Computed values

compound, space group, case, theory, remark, γ_surf [J m⁻²]
cesium vanadium chloride CsVCl6, #216, "(110) facet, 14.2 Å film", HISS, doubtful: it includes the strain energy of another functional's geometry, 0.04
titanium vanadium molybdenum carbide Ti2VMoC4, #160, "(11-20) facet, 4.5 Å film", hybrid DFT (HSE06), doubtful: it includes the strain energy of another functional's geometry, 3.47
Y6GeTe3Se2, C2/m, "(010) surface, 6.2 Å film", SevenNet-0 (machine-learned potential), -, 0.61
Nb2MoZn intermetallic, #123, "(110) facet, 4.6 Å film", DFT (PBEsol), -, 2.33
Pd3Au4Cu intermetallic, #12, "(010) facet, 4.0 Å film", HISS, doubtful: it includes the strain energy of another functional's geometry, 1.30
BeAg2SnS4, I-42m, "(100) surface, 5.2 Å film", DFT (PBEsol), -, 0.62
lanthanum nitride LaN2, #225, "(110) facet, 4.1 Å film", MS-PBEl, doubtful: it includes the strain energy of another functional's geometry, -1.95
MoPt4 intermetallic, #139, "(110) facet, 7.7 Å film", r²SCAN+SOC, -, 2.34